First-principles data

Calculations on the reaction HfCl4 → HfCl3* + Cl* at a full inhibitor layer of pinacolborane (bound by HBpin → BC6H12O2* + ½ H2; 2.7 per nm²) on bare W(110) slab (1.48 nm² periodic slab, gas held at 10 Pa) with transition-state theory on optB88-vdW//r2SCAN+rVV10 (remark: not checked against measurements; from a constrained structure, not a true saddle; the inhibitors move aside, over an unknown barrier; the top may be a constrained point on the way into the layer; with estimated vibrations) yield an Arrhenius activation energy at 250 °C, relative to the adsorbed state of 1.10 eV, a log10(k/s⁻¹) from the adsorbed state at 250 °C of 1.0, a log10 of the back-reaction rate constant in s⁻¹ at 250 °C of 5.6 and a log10 of the forward turnover frequency in s⁻¹ at 250 °C, neglecting the reverse reaction of -6.8.